formula  symmetry  system  functional  remark  result  measured
LaPdGa  P-6m2  Pt substituting for Pd, 16.7% Pt  rMS-RPBEl  -  density of electronic states g(E) within roughly 0.4 eV on either side of the Fermi level 0.744 states/eV per atom  -
Sc₂MoO₆  P4₂/mnm  neutral Mo vacancy, 36-site supercell  PBEsol  doubtful: the moment doesn't fit the electron count, so bands are partly filled on this k-mesh  total magnetization of the cell 1.341 μ_B; maximum spin magnetic moment on a single atom 0.434 μ_B  -
CoCrP2  P21/m  -  HSE06  -  formation enthalpy -0.25 eV/atom  -
Cs₂ThCl₆  Fm3̄m  (1 1 1) face, 18.5 Å thick layer  r²SCAN+rVV10  -  ionization potential 7.35 eV  -
Nb₁₁Mo  Cmmm  (0 1 0) face, 6.9 Å thick layer  HSE06  -  electron work function 4.72 eV  -
scheelite-type HfGeO₄  -  -  HSE06  -  a 4.852 Å; lattice parameter c 10.51 Å  a = 4.85, c = 10.5 Å (scheelite)
Ca₂Pd₃  P4/mbm  (1 0 0) face, 3.5 Å thick layer  MACE-MPA-0 (machine-learned potential)  -  surface formation energy 0.85 J/m^2  -
Nb₂Tl₅S₄Cl₉  Immm  Cd substitutional on Tl (6-fold site), on 1 of 10 sublattice sites  LDA  doubtful: it includes the strain energy of another functional's geometry  substitutional energy 0.82 eV  -
Ba3SrO8  Immm  -  SevenNet-l3i5+D3(BJ) (machine-learned potential)  -  formation enthalpy -1.96 eV/atom  -
Rb₂LiInF₆  Fm3̄m  Tl substitutional on Rb, on 1 of 8 sublattice sites  r2SCAN  -  substitutional energy 2.33 eV  -
Bi₂Pd  Fm3̄m  (1 1 0) face, 11.9 Å thick layer  r2SCAN  -  surface formation energy 0.52 J/m^2  -
ScAlN2  R3m  S substituting for N (next to 4 Sc), 1 in 16  OFR2  -  total magnetization of the cell 1 μ_B; maximum spin magnetic moment on a single atom 0.165 μ_B  -
Zr3Sc5Pb8  Cm  -  r2SCAN  -  formation enthalpy -0.36 eV/atom  -
Ru₃Ir  Imm2  (1 0 0) face, 6.8 Å thick layer  LDA  doubtful: it includes the strain energy of another functional's geometry  surface formation energy 4.19 J/m^2  -
Cs₃ReO₄  Imm2  F substitutional on O (5-fold site), on 1 of 16 sublattice sites  PBEsol  -  total magnetization of the cell 1 μ_B; maximum spin magnetic moment on a single atom 0.409 μ_B  -
LaNbSi₃  P6₃/mmc  (112̄0) face, 6.2 Å thick layer  HSE06  -  electron work function 4.54 eV  -